Simulation summary

gaseous WO2(NH2)2 (name: diamidodioxotungsten) was studied in G0W0@ωB97X-D3(BJ)//ωB97X-D3(BJ) (remark: not checked against measurements), where its binding energy of occupied level 7, counted from the highest, with levels of like energy grouped equals 13.7 eV, its binding energy of occupied level 8, counted from the highest, with levels of like energy grouped equals 15.1 eV, its binding energy of occupied level 9, counted from the highest, with levels of like energy grouped equals 17.5 eV, its binding energy of occupied level 10, counted from the highest, with levels of like energy grouped equals 27.0 eV, its binding energy of occupied level 11, counted from the highest, with levels of like energy grouped equals 27.5 eV and its binding energy of occupied level 12, counted from the highest, with levels of like energy grouped equals 28.1 eV.
gaseous CH3CHF (name: 1-fluoroethyl radical) was studied in G0W0@ωB97X-D3(BJ)//ωB97X-D3(BJ) (remark: not checked against measurements), where its binding energy of occupied level 7, counted from the highest, with levels of like energy grouped equals 16.6 eV, its binding energy of occupied level 8, counted from the highest, with levels of like energy grouped equals 16.9 eV, its binding energy of occupied level 9, counted from the highest, with levels of like energy grouped equals 17.9 eV, its binding energy of occupied level 10, counted from the highest, with levels of like energy grouped equals 20.7 eV, its binding energy of occupied level 11, counted from the highest, with levels of like energy grouped equals 21.2 eV and its binding energy of occupied level 12, counted from the highest, with levels of like energy grouped equals 24.8 eV.
gaseous Ti(NEtMe)2 (name: bis(ethylmethylamido)titanium) was studied in G0W0@ωB97X-D3(BJ)//ωB97X-D3(BJ) (remark: not checked against measurements), where its binding energy of occupied level 7, counted from the highest, with levels of like energy grouped equals 12.4 eV, its binding energy of occupied level 8, counted from the highest, with levels of like energy grouped equals 12.4 eV, its binding energy of occupied level 9, counted from the highest, with levels of like energy grouped equals 13.0 eV, its binding energy of occupied level 10, counted from the highest, with levels of like energy grouped equals 13.7 eV, its binding energy of occupied level 11, counted from the highest, with levels of like energy grouped equals 13.9 eV and its binding energy of occupied level 12, counted from the highest, with levels of like energy grouped equals 14.3 eV.
Within G0W0@ωB97X-D3(BJ)//ωB97X-D3(BJ), gaseous 4-CF3C6H4NH2 (name: 4-(trifluoromethyl)aniline) is found to have a binding energy of occupied level 7, counted from the highest, with levels of like energy grouped of 14.7 eV, a binding energy of occupied level 8, counted from the highest, with levels of like energy grouped of 14.9 eV, a binding energy of occupied level 9, counted from the highest, with levels of like energy grouped of 14.9 eV, a binding energy of occupied level 10, counted from the highest, with levels of like energy grouped of 15.1 eV, a binding energy of occupied level 11, counted from the highest, with levels of like energy grouped of 15.3 eV and a binding energy of occupied level 12, counted from the highest, with levels of like energy grouped of 15.9 eV.